{"compound": "BiKP2O7", "space_group": "P1, #1", "method": "r2SCAN", "mass density [g/cm³]": 4.14, "energy relative to the most stable decomposition products [meV atom⁻¹]": 25, "crystal binding energy relative to isolated atoms [eV/atom]": 4.94}
{"compound": "Rh2FeGa intermetallic", "space_group": "Fm-3m, #225", "method": "r2SCAN", "mass density [g/cm³]": 10.25, "energy relative to the most stable decomposition products [meV atom⁻¹]": -26, "crystal binding energy relative to isolated atoms [eV/atom]": 5.14, "density of states at the Fermi level [per eV per atom]": 0.98}
{"compound": "Be3Cr2F12 (beryllium chromium fluoride)", "space_group": "R-3, #148", "method": "r2SCAN+U+rVV10", "mass density [g/cm³]": 3.52, "energy relative to the most stable decomposition products [meV atom⁻¹]": 35}
{"compound": "CsMnCl3 (cesium manganese chloride)", "space_group": "P63/mmc, #194", "method": "r2SCAN+U", "mass density [g/cm³]": 3.35, "experiment": "CsMnCl3 (CsMnCl3 I (rhombohedral, 9-layer), R-3m): density = 3.49 g/cm³ (X-ray density)"}
{"compound": "K4V2O7 (potassium vanadium oxide)", "space_group": "C2/m, #12", "method": "r2SCAN", "mass density [g/cm³]": 2.51, "energy relative to the most stable decomposition products [meV atom⁻¹]": 87, "crystal binding energy relative to isolated atoms [eV/atom]": 4.89}
{"compound": "HgSbO3", "space_group": "P-31m, #162", "method": "r2SCAN+rVV10", "mass density [g/cm³]": 6.78, "energy relative to the most stable decomposition products [meV atom⁻¹]": 25, "crystal binding energy relative to isolated atoms [eV/atom]": 3.62}
{"compound": "Fe5Al intermetallic", "space_group": "C2/m, #12", "method": "r2SCAN", "mass density [g/cm³]": 7.10, "energy relative to the most stable decomposition products [meV atom⁻¹]": -9, "crystal binding energy relative to isolated atoms [eV/atom]": 4.62, "density of states at the Fermi level [per eV per atom]": 0.49}
{"compound": "NaPdF4 (sodium palladium fluoride)", "space_group": "P21/c, #14", "method": "PBE", "mass density [g/cm³]": 3.95, "energy relative to the most stable decomposition products [meV atom⁻¹]": 2, "crystal binding energy relative to isolated atoms [eV/atom]": 3.40, "density of states at the Fermi level [per eV per atom]": 0.23}